## CoSi(110)/La3TaO7(001) interface
r2SCAN+rVV10 results
shortest distance across the interface: 1.65 angstrom

## TaNi2(112)/CaTe(100) interface
r2SCAN+rVV10 results
shortest distance across the interface: 2.52 angstrom
interfacial dipole shift: 1.17 eV

## Cu3Al(100)/Bi4Te3(10-14) interface
r2SCAN+rVV10 results
shortest distance across the interface: 2.61 angstrom
interfacial dipole shift: 0.667 eV

## HoTl(100)/MgO(100) interface
r2SCAN+rVV10 results
shortest distance across the interface: 2.41 angstrom
interfacial dipole shift: 2.42 eV

## Pm-3m SrTl(110) on R-3m NaErS2(10-14)
r2SCAN+rVV10 results
shortest distance across the interface: 2.99 angstrom
interfacial dipole shift: 0.114 eV

## MoSi2(101)/Bi2Se3(0001) interface
r2SCAN+rVV10 results
shortest distance across the interface: 2.26 angstrom
interfacial dipole shift: 0.149 eV

## P21/c TaON(100) on Fd-3m Ca2Ta2O7(100)
r2SCAN+rVV10 results
shortest distance across the interface: 1.92 angstrom
interfacial dipole shift: -0.337 eV

## WB(001)/Ag3PS4(010) interface
r2SCAN+rVV10 results
shortest distance across the interface: 2.39 angstrom
interfacial dipole shift: -0.330 eV

## Zn(0001)/PdSb2(111) interface
r2SCAN+rVV10 results
shortest distance across the interface: 2.50 angstrom

## Fm-3m Au(111) on R-3m Ba3Nb2O8(0001)
r2SCAN+rVV10 results
shortest distance across the interface: 3.16 angstrom
interfacial dipole shift: 1.71 eV

## Sc2C(0001)/cubic CdSe(110) interface
r2SCAN+rVV10 results
shortest distance across the interface: 2.65 angstrom
interfacial dipole shift: -0.227 eV

## Ti2InN(0001)/LaTaO4(100) interface, lattice match 2
r2SCAN+rVV10 results
shortest distance across the interface: 1.92 angstrom
interfacial dipole shift: 2.75 eV